[PET-OMat-S (machine-learned potential)] ordered Ga0.5Al0.5P (Pmc21), (110) surface, t_film = 10.0 Å: γ_surf = 0.72 J m⁻²
[AM05+U] YInAlGaO6 (R3), substitutional magnesium on the indium site, substituted fraction x = 1/4: total spin magnetic moment of the cell = 0.998 μ_B, largest local spin magnetic moment μ_spin = 0.059 μ_B